* melt-quenched amorphous Al2O3/La2O3-doped GeO2 (5.4 mol% Al2O3 and 2.7 mol% La2O3): r²SCAN+rVV10 (remark: a learned potential made the glass) high-frequency relative permittivity (ε∞) 2.83, εs 7.20
* amorphous Ge27As23Se31S19: r²SCAN+rVV10 (remark: a learned potential made the glass) high-frequency relative permittivity (ε∞) 7.47, εs 11.3